First-principles data

| Crystal | Space group | Case | Theory | Remark | Result |
|---|---|---|---|---|---|
| bare W(110) slab | - | C atom (in C2H5S; bonded to 2 H, C and S) of the adsorbed product of the step EtSH → SEt* + H* (EtSH dissociates at a bond to H), surface concentration Γ = 0.88 nm⁻² | r²SCAN on r²SCAN+rVV10 geometries | the product may have lower forms | ground-state Bader charge of C -0.10 e; Bader charge of C with the core hole (hole charge included) -1.05 e; adsorbate Bader electron gain in the core-hole state (overstates charge transfer) 0.74 |
| OH-terminated amorphous SiO2 (4.1 OH nm⁻²) | - | C atom (in a molecule with no bond to the surface; bonded to H and 2 N; C-N 1.33 Å) of intact adsorbed 1,2,4-triazole, surface concentration Γ = 0.69 nm⁻² | r²SCAN on r²SCAN+rVV10 geometries | one small patch, and a learned potential made the glass; the surface is metastable, as it has a lower form | ground-state Bader charge of C 1.06 e; Bader charge of C with the core hole (hole charge included) -0.18 e; adsorbate Bader electron gain in the core-hole state (overstates charge transfer) 0.09 |
| Si(100)-(2×1), with one Cl on each dimer atom | - | C atom (in C4H8O; bonded to H, O and C, and to Si of the surface) of reacted butanal (inserted into a surface Si-Si bond), coverage 0.85 per nm² | r²SCAN on r²SCAN+rVV10 geometries | other products may be lower | ground-state Bader charge of C -0.21 e; Bader charge of C with the core hole (hole charge included) -0.86 e; adsorbate Bader electron gain in the core-hole state (overstates charge transfer) 0.38 |
| bare Ru(0001) slab | - | C atom (in C5H5Ru; bonded to H, 2 C and Ru; one of 5 alike) of the adsorbed product of the step RuCp2 → Ru(C5H5)* + C5H5*, surface concentration Γ = 0.99 nm⁻² | r²SCAN on r²SCAN+rVV10 geometries | the product may have lower forms | ground-state Bader charge of C -0.12 e; Bader charge of C with the core hole (hole charge included) -1.24 e; adsorbate Bader electron gain in the core-hole state (overstates charge transfer) 0.85 |
| gaseous N,N'-dimethylacetamidine (HMe-amd) | - | C atom (bonded to 3 H and C), isolated molecule | r²SCAN on r²SCAN+rVV10 geometries | - | ground-state Bader charge of C 0.00 e; Bader charge of C with the core hole (hole charge included) -1.09 e |
| 4H-SiC(000-1), with one H on each top C atom | - | surface C atom (bonded to H and 3 Si; level with the surface's top heavy atom; one of 12 alike) | r²SCAN on r²SCAN+rVV10 geometries | - | ground-state Bader charge of C -2.10 e; Bader charge of C with the core hole (hole charge included) -2.03 e |
| monoclinic HfO2 | P21/c, #14 | Sn_Hf–C_O pair, charge -2, on the O site with 4 Hf at 2.14 to 2.25 Å, atom: C with 1 Sn at 2.05 Å, 3 Hf at 2.16 to 2.18 Å and 1 O at 2.62 Å, part of the defect | DFT (r2SCAN) | - | ground-state Bader charge of C -1.71 e |
| Ir(111)-(2×2)-O (θ = 1/4, fcc sites) | - | C atom (in C4H12NSi; bonded to 3 H and Si; one of 2 alike) of reacted SiMe3(NMe2) (split into C4H12NSi (on Ir and O) and CH3 (on O)), surface concentration Γ = 0.98 nm⁻² | r²SCAN on r²SCAN+rVV10 geometries | other products may be lower | ground-state Bader charge of C -0.80 e; spread of initial-state C 1s binding-energy shifts over like sites (maximum minus minimum) 0.34 eV |
| bare Mo(110) slab | - | C atom (bonded to 3 H and N; one of 2 alike) of intact adsorbed 1,3-dimethylimidazol-2-ylidene, surface concentration Γ = 0.89 nm⁻² | r²SCAN on r²SCAN+rVV10 geometries | - | ground-state Bader charge of C 0.34 e; Bader charge of C with the core hole (hole charge included) -0.79 e; adsorbate Bader electron gain in the core-hole state (overstates charge transfer) 0.63 |
| one additional C atom incorporated in an amorphous TiSi matrix | - | in one cell, at the highest saddle of the easiest endless path, with nearby atoms Si 1.80, Ti 1.99, Ti 2.12, Ti 2.15 Å away | DFT (r2SCAN) | a learned potential made the glass | Bader charge QB of carbon -2.06 e; approximate partial volume of C 7.7 Å³; maximum host-atom displacement d_max (found for silicon) 0.56 Å |
| bare (10-10) β-Si3N4 | - | C atom (in CH3Al; bonded to 3 H and Al) of reacted AlMe2Cl (split into CH3Al (on N), CH3 (on Si) and Cl (on Si)), surface concentration Γ = 0.76 nm⁻² | r²SCAN on r²SCAN+rVV10 geometries | other products may be lower | ground-state Bader charge of C -0.81 e; Bader charge of C with the core hole (hole charge included) -1.39 e; adsorbate Bader electron gain in the core-hole state (overstates charge transfer) 0.17 |
| TiN(111), with a full layer of O in the places of the next N, and H on one O in three | - | C atom (in C7H18NSi, which has no bond to the surface; bonded to 2 H, N and C; one of 2 alike) of reacted trimethyl(pyrrolidino)silane (turned into C7H18NSi (with H from the slab, with no bond to the surface)), coverage 1.08 per nm² | r²SCAN on r²SCAN+rVV10 geometries | an idealized termination; other products may be lower; the hole is probably overscreened in this small cell; a charge-transfer final state, so the main line may lie higher | Bader charge of C with the core hole (hole charge included) -0.79 e; adsorbate Bader electron gain in the core-hole state (overstates charge transfer) 0.59 |
| bare α-Al2O3(0001) | - | C atom (bonded to N and 2 C; C-N 1.36 Å, C-C 1.40 to 1.41 Å) of intact adsorbed benzotriazole, coverage 0.73 per nm² | r²SCAN on r²SCAN+rVV10 geometries | - | ground-state Bader charge of C 0.44 e; Bader charge of C with the core hole (hole charge included) -0.80 e; adsorbate Bader electron gain in the core-hole state (overstates charge transfer) 0.09 |
| bare monoclinic ZrO2(-111) | - | C atom (in C9H24HfN3; bonded to 3 H and C; one of 3 alike) of the adsorbed product of the step Hf(NEtMe)4 → Hf(NEtMe)3* + NEtMe*, coverage 0.75 per nm² | r²SCAN on r²SCAN+rVV10 geometries | the product may have lower forms | ground-state Bader charge of C -0.04 e; Bader charge of C with the core hole (hole charge included) -1.09 e; adsorbate Bader electron gain in the core-hole state (overstates charge transfer) 0.18; spread of initial-state C 1s binding-energy shifts over like sites (maximum minus minimum) 0.28 eV |
| OH-terminated amorphous InGaZnO4 (6.9 OH nm⁻²) | - | C atom (bonded to H and 2 O) of intact adsorbed HCOOH, surface concentration Γ = 0.86 nm⁻² | r²SCAN on r²SCAN+rVV10 geometries | one small patch, and a learned potential made the glass; the surface is metastable, as it has a lower form; less sure, as electrons probably drifted into a level that the hole pulls down | Bader charge of C with the core hole (hole charge included) 0.49 e; adsorbate Bader electron gain in the core-hole state (overstates charge transfer) 0.41 |
| bare C54-phase TiSi2(001) | - | C atom (in C8H21N2Si; bonded to 3 H and C; one of 6 alike) of reacted SiH2(NHtBu)2 (split into C8H21N2Si (on Si and Ti) and H (on Si)), surface concentration Γ = 0.64 nm⁻² | r²SCAN on r²SCAN+rVV10 geometries | the thin slab distorts; the surface is metastable, as it has a lower form; other products may be lower | ground-state Bader charge of C 0.03 e; spread of initial-state C 1s binding-energy shifts over like sites (maximum minus minimum) 0.23 eV |
| bare CoSi2(111), ending in a Si-Co-Si trilayer | - | C atom (bonded to O, and to Co of the surface) of intact adsorbed CO, coverage 0.91 per nm² | r²SCAN on r²SCAN+rVV10 geometries | - | ground-state Bader charge of C 0.85 e; Bader charge of C with the core hole (hole charge included) 0.18 e; adsorbate Bader electron gain in the core-hole state (overstates charge transfer) 1.08 |
| AlNi | Pm-3m, #221 | point defect C_i, another low-energy site, C with 2 Al and 4 Ni neighbors, 1.43 Å from the nearest ideal Al lattice position | DFT (r2SCAN) | - | QTAIM atomic charge q(C) -1.88 e; carbon atomic volume V from Bader partitioning 10.9 Å³ |
| bare Cu(111) | - | C atom (bonded to 3 H and C; one of 3 alike) of intact adsorbed tBuCOOH, coverage 1.14 per nm² | r²SCAN on r²SCAN+rVV10 geometries | the hole is probably overscreened in this small cell | Bader charge of C with the core hole (hole charge included) -1.10 e; adsorbate Bader electron gain in the core-hole state (overstates charge transfer) 0.35 |
| gaseous (allyl)(cyclopentadienyl)palladium (PdCp(allyl)) | - | C atom (bonded to H, 2 C and Pd; C-C 1.40 to 1.44 Å, C-Pd 2.41 Å; one of 5 alike), gas phase, single molecule | r²SCAN on r²SCAN+rVV10 geometries | - | ground-state Bader charge of C -0.11 e; Bader charge of C with the core hole (hole charge included) -1.23 e; spread of initial-state C 1s binding-energy shifts over like sites (maximum minus minimum) 0.28 eV |
| bare RuAl(110) surface | - | C atom (bonded to 2 O, and to Ru of the surface) of intact adsorbed CO2, surface concentration Γ = 1.00 nm⁻² | r²SCAN on r²SCAN+rVV10 geometries | - | ground-state Bader charge of C 1.58 e; Bader charge of C with the core hole (hole charge included) 0.49 e; adsorbate Bader electron gain in the core-hole state (overstates charge transfer) 0.92 |
| gaseous (3-dimethylaminopropyl)dimethylindium (InMe2(dmp)) | - | C atom (bonded to 3 H and N; one of 2 alike), gas phase, single molecule | r²SCAN on r²SCAN+rVV10 geometries | - | ground-state Bader charge of C 0.35 e; Bader charge of C with the core hole (hole charge included) -0.79 e |
| clean NiSi(010) slab (Miller indices referred to the Pnma cell with b shortest) | - | C atom (in C6H18N3Si; bonded to 3 H and N; one of 6 alike) of reacted SiH(NMe2)3 (split into C6H18N3Si (on Si) and H (on Ni)), surface concentration Γ = 0.89 nm⁻² | r²SCAN on r²SCAN+rVV10 geometries | the thin slab distorts; the surface is metastable, as it has a lower form; other products may be lower; the hole is probably overscreened in this small cell | Bader charge of C with the core hole (hole charge included) -0.79 e; adsorbate Bader electron gain in the core-hole state (overstates charge transfer) 0.57 |
| diamond(100)-(2×1), with one H on each dimer atom | - | surface C atom (bonded to 4 C; 0.8 Å below the surface's top heavy atom; one of 16 alike) | r²SCAN on r²SCAN+rVV10 geometries | - | ground-state Bader charge of C 0.04 e; Bader charge of C with the core hole (hole charge included) -0.98 e; spread of initial-state C 1s binding-energy shifts over like sites (maximum minus minimum) 0.07 eV |